Crystal  Symmetry  Functional  Formation energy [eV per atom]
CsRbSeO4  C2/m  DFT-r2SCAN  -1.52
cubic B12 Lu1  Fm-3m  DFT-r2SCAN  -0.26
orthorhombic Ca4 F5 N1  Immm  r2SCAN+rVV10  -3.46
MgHfH4  R-3m  DFT-PBEsol  -0.41
hexagonal S2 Ta1 Tl1  P6<sub>3</sub>/mmc  DFT-r2SCAN  -1.00
orthorhombic Nb1 Pd1 Si1  Pnma  r2SCAN+rVV10  -0.73
rhombohedral Li3 S3 Sb1  R3m  DFT-HSE06  -1.01
monoclinic F5 Hf1 Li1  C2/c  DFT-r2SCAN  -3.78
rhombohedral B1 Br1 H4 Tl2  R3m  r2SCAN+rVV10  -0.28
orthorhombic Br1 Sb1 Se1  Pnma  optB86b-vdW  -0.45
NaSr2SbO  Pmma  DFT-r2SCAN  -1.78
orthorhombic Ni1 Os2 W1  Cmcm  DFT-r2SCAN  -0.07